Calculated properties

CaMgAg2Al2 (space group P-3m1) / r²SCAN / hyperbolic bandwidth 0.47 eV / mean ε2 over 800–2500 nm (interband only, no Drude term) 21
La1 Sb2 (space group P2_1/c, monoclinic) / r²SCAN+rVV10 / plasma energy ħω_p 0.34 eV / root mean square (RMS) electron velocity on the Fermi surface 2.30 ×10⁵ m/s / lowest Drude plasma frequency 0.29 eV / maximum plasma frequency 0.38 eV / resistivity–mean free path product along the best axis 944 ×10⁻¹⁶ Ω m²